- tetragonal BaRh4P2 (space group No. 136): r²SCAN B_0 155 GPa